First-principles data

the CHF3 + clean bixbyite Y2O3(111) system (undissociated, 0.52 molecules/nm²) was studied in r²SCAN+rVV10, where its minimum F-Y distance between adsorbate F and surface Y equals 2.61 Å, its largest-magnitude change in C-F bond length on adsorption (signed) equals 0.033 Å and its largest-magnitude change in C-H bond length on adsorption (signed) equals 0.004 Å.